DFT results

| Crystal | System | Method | Remark | Adsorption energy before reaction (negative if bound) [eV] | E(product) − E(separated reactants) [eV] |
|---|---|---|---|---|---|
| hydroxylated α-cristobalite SiO2(101) with 4.9 single silanols per nm² | etch step H(g) → H (on its neighbour O), with none of the surface's bonds parted, though O-Si is stretched to 2.3 Å (the first reaction of H• near the Si-O back bond of (*O)2(*S)SiF; S in place of one of the site's O neighbours), 1.63 nm² cell | ωB97M-V//r²SCAN+rVV10 | not checked against measurements | 0.04 | 0.89 |